Computed values

transition-state theory on r2SCAN+rVV10 predicts that the reaction HfCl4 → HfCl3* + Cl* at a full inhibitor layer of 1-hexyne (bound by BuCCH + OH* → C6H9* + H2O; 5.0 per nm²), less one molecule per cell, on non-crystalline HfO2 with 6.7 surface OH groups per square nanometer (1.19 nm² surface unit cell, gas-phase pressure of 10 Pa) (remark: not checked against measurements; from a constrained structure, not a true saddle; one patch of a glass that a learned potential made; the product can fall back, so it assumes a further step that takes 1 s; the top may be a constrained point on the way into the layer; with estimated vibrations) has a log10(r_net / s⁻¹) per site at 150 °C, competing reactions neglected of 0.7, a log10(r_net / s⁻¹) per site at 250 °C, competing reactions neglected of 0.0 and a log10(r_net / s⁻¹) per site at 350 °C, competing reactions neglected of -2.0.